DFT results

Task: estimate the r2SCAN ΔSCF result for P on Si's site next to a vacancy of Si in ZrSiO4 in I41/amd (charge -3, atom: P with 4 O at 1.53 to 1.55 Å, part of the defect) (remark: such values missed their lab check, which had only other elements).
Answer: P 2p binding energy minus that of phosphorus substituting for silicon in charge state +1 -1.03 eV, initial-state contribution to the P 2p core-level shift relative to substitutional P on the Si site in charge state +1 -1.03 eV and final-state contribution to the P 2p core-level shift relative to P on the Si site in charge state +1 0.00 eV